DFT results

Zr3CN2 (P-3m1) | WC (remark: doubtful: it includes the strain energy of another functional's geometry) | ΔE vs. P$\bar{6}$m2 order: -0.506 meV per atom